DFT results

| compound | case | method | remark | ΔE$_{vac}$ relative to the adsorbate-free surface [eV] |
|---|---|---|---|---|
| bare Si(111), with adatoms and rest atoms (2×2) | intact adsorbed MeOH, areal coverage of 0.65 per square nanometer | r²SCAN on r²SCAN+rVV10 geometries | the real surface's full reconstruction is left out | -1.03 |
| bare bixbyite Y2O3(111) | reacted HCl (split into Cl (on Y) and H (on O)), coverage 0.52 per nm² | r²SCAN on r²SCAN+rVV10 geometries | other products may be lower | 0.05 |
| α-cristobalite SiO$_{2}$ (101) with a trimethylsiloxy grafting density of 2.4 nm⁻² and a surface OH density of 2.4 nm⁻² | intact adsorbed Hf(NEtMe)4, areal coverage of 0.61 per square nanometer | r²SCAN on r²SCAN+rVV10 geometries | one of several forms of this termination | 0.09 |
| adsorbate-free wurtzite-type ZnO(10-10) | intact adsorbed EtSH, areal coverage of 0.75 per square nanometer | r²SCAN on r²SCAN+rVV10 geometries | at best metastable, as a reacted form is lower | -0.78 |